DFT results

crystal, case, theory, remark, result
"fully oxygen-covered TiN(111), with the O adatoms extending the N sublattice and a third of them carrying H", "surface O atom (bonded to 3 Ti; level with the adsorbate-free surface's top heavy atom) beside reacted N2O (split into N2 (with no bond to the surface) and O (on Ti)), coverage 1.08 × 10¹⁴ cm⁻²", r2SCAN+rVV10, an idealized termination; other products may be lower, shortest bond length O-Ti 1.93 Å; longest bond length O-Ti 1.98 Å
bare (110) surface of rutile TiO2, "surface O atom (bonded to 2 Ti, and to Hf of the adsorbate; level with the adsorbate-free surface's top heavy atom; one of 2 alike) beside the adsorbed product of the step Hf(NMe2)4 → Hf(NMe2)3* + NMe2*, coverage 0.87 × 10¹⁴ cm⁻²", r2SCAN+rVV10, the product may have lower forms, shortest bond length O-Ti 1.91 Å; longest bond length O-Ti 2.01 Å; bond length O-Hf (to the adsorbate) 2.19 Å